formula  symmetry  functional  result  observed
BiAsSe3  R3m  HSE06  calculated smallest direct gap 0.57 eV; calculated energy gap including spin-orbit interaction 0.27 eV  -
CdSb2O4  P42/mbc  HSE06  calculated smallest direct gap 3.74 eV  -
Cu4TiTe4  P-43m  HSE06  calculated smallest direct gap 1.72 eV; calculated energy gap including spin-orbit interaction 1.55 eV  -
α-Ga2O3  R-3c  HSE06  calculated smallest direct gap 4.89 eV; volumetric mass density 6.47 g/cm^3; decomposition energy (negative if stable) 29 meV per atom  smallest direct gap 5.3 eV (α (corundum)), density 6.4666 g/cm³ (α, corundum)
Ba2SiS4  Pnma  HSE06  calculated smallest direct gap 4.10 eV; calculated energy gap including spin-orbit interaction 4.10 eV  -
AgC2S2O6F6  P-1  HSE06  calculated smallest direct gap 2.22 eV  -
YFeW2O8  P-1  r2SCAN+U  calculated smallest direct gap 1.45 eV  -
Li4NCl  R-3m  HSE06  calculated smallest direct gap 3.04 eV  -
C6O2N4F6  P21/c  HSE06  calculated smallest direct gap 5.53 eV  -
Sr3Al2O6  I4/mmm  HSE06  calculated smallest direct gap 3.87 eV  Sr3Al2O6 (Pa-3): band gap 6.3 eV
BaCu2Te2  Pnma  HSE06  calculated smallest direct gap 1.23 eV; calculated energy gap including spin-orbit interaction 1.05 eV  -
Hf3SnO8  P-1  HSE06  calculated smallest direct gap 5.05 eV  -
ordered Ga0.5Al0.5As0.5P0.5  R3m  r²SCAN  calculated smallest direct gap 1.69 eV  -
Mn2Fe(CN)6  P-31m  HSE06  calculated smallest direct gap 4.93 eV  -
CsNaSe  P4/nmm  HSE06  calculated smallest direct gap 3.23 eV; calculated energy gap including spin-orbit interaction 2.97 eV  -
InAsS4  I-4  HSE06  calculated smallest direct gap 3.31 eV  -